Computed values

formula, space group, case, theory, remark, result
Be2PdZnAl2, "Pm, no. 6", -, RPBE, -, "near-Fermi-level density of states (DOS, window half-width ≈ 0.4 eV) 0.312 states/eV per atom"
TaNbMo2S8, "Imm2, no. 44", "+2% biaxial strain in the (010) plane, other dimensions held", rev-vdW-DF2, doubtful, "near-Fermi-level density of states (DOS, window half-width ≈ 0.4 eV) 0.350 states/eV per atom"
Ti2Ni, Fd-3m, +1.2% uniaxial strain along [001], DFT (r2SCAN), -, "near-Fermi-level density of states (DOS, window half-width ≈ 0.4 eV) 1.303 states/eV per atom"
CoNi3Ge2Si2, "Pmm2, no. 25", -, DFT (r2SCAN), -, "near-Fermi-level density of states (DOS, window half-width ≈ 0.4 eV) 0.341 states/eV per atom"
Ti3VO8, "P2/m, no. 10", -, DFT (PBE), -, "near-Fermi-level density of states (DOS, window half-width ≈ 0.4 eV) 0.242 states/eV per atom; spin polarization around the Fermi energy 92.93 %; largest local spin magnetic moment μ_spin 0.957 Bohr magnetons"
Nb3TaO8, "Cmmm, no. 65", -, DFT (r2SCAN), -, "near-Fermi-level density of states (DOS, window half-width ≈ 0.4 eV) 0.346 states/eV per atom"
Co2ZnSn, "P4/mmm, no. 123", no spin, DFT (PBE), -, "near-Fermi-level density of states (DOS, window half-width ≈ 0.4 eV) 0.757 states/eV per atom; energy relative to the ferromagnetically initialized state 5.95 meV per Co atom"
spinel Mg2VO4, -, spins alternating (001) planes, revPBE, "doubtful: the average over energy may be far from the value at the Fermi level itself, and can even change the other way", "near-Fermi-level density of states (DOS, window half-width ≈ 0.4 eV) 0.382 states/eV per atom"
TiMo2N3, "P-6m2, no. 187", -, BLYP, -, "near-Fermi-level density of states (DOS, window half-width ≈ 0.4 eV) 0.471 states/eV per atom"
VReS4, "P-3m1, no. 164", +0.5% biaxial strain in the (0001) plane, optB88-vdW, -, "near-Fermi-level density of states (DOS, window half-width ≈ 0.4 eV) 0.685 states/eV per atom; spin polarization around the Fermi energy -7.26 %; largest local spin magnetic moment μ_spin 0.634 Bohr magnetons"
Zr4Al3C6, "P63/mmc, no. 194", +2% uniaxial strain along [11-20], DFT (PBEsol), -, "near-Fermi-level density of states (DOS, window half-width ≈ 0.4 eV) 0.098 states/eV per atom; strain-induced change in total energy 5.516 meV/atom; uniaxial stress σ (positive in tension) 7.319 GPa"
Pd5Si6, "C2/c, no. 15", at 6 GPa, RPBE, -, "near-Fermi-level density of states (DOS, window half-width ≈ 0.4 eV) 0.299 states/eV per atom"
CoNi4Si10, R-3m, -1.5% uniaxial strain along [0001], DFT (PBE), -, "near-Fermi-level density of states (DOS, window half-width ≈ 0.4 eV) 0.236 states/eV per atom; strain-induced change in total energy 2.215 meV/atom; uniaxial stress σ (positive in tension) -3.652 GPa"
ZrTaC2, "P-3m1, no. 164", -, WC, -, "near-Fermi-level density of states (DOS, window half-width ≈ 0.4 eV) 0.259 states/eV per atom"
Ti2V2AlN3, "P63mc, no. 186", -, DFT (PBE), -, "near-Fermi-level density of states (DOS, window half-width ≈ 0.4 eV) 0.571 states/eV per atom"
Sc3B5As8, "Pm, no. 6", -, revTPSS, -, "near-Fermi-level density of states (DOS, window half-width ≈ 0.4 eV) 0.250 states/eV per atom"